Computed values

(NH4)2Mn3(P2O7)2·2H2O [No. 14] by HSE06 → calculated band gap 5.13 eV
Ag6CaCl8 [No. 147] by HSE06 → calculated band gap 3.21 eV
WO3 [P212121] by HSE06 → calculated band gap 3.11 eV; vs experimental value: WO3 (monoclinic I (γ), P21/c): band gap = 2.71 eV (quasi-cubic-like crystals, nearly equal {002}, {200}, {020} facets)
AlBe2LiS4 [No. 121] by r²SCAN → calculated band gap 3.70 eV
MoNaCsS4 [No. 11] by HSE06 → calculated band gap 2.16 eV
C12H16N2OS [No. 2] by HSE06 → calculated band gap 4.18 eV
Ta2CSe2 [No. 166] by HSE06 → calculated band gap 0.00 eV
MnSrCl6 [No. 15] by HSE06 → calculated band gap 1.89 eV